Simulation summary

| Formula | Space group | Functional | Remark | Energy of mixing from Ag3TiF7 and Na3TiF7 in the R3m structure [meV/atom] |
|---|---|---|---|---|
| NaAg2TiF7 | Cm | DFT-r2SCAN | doubtful: the cell and its end members may not have kept one structure | 0.920 |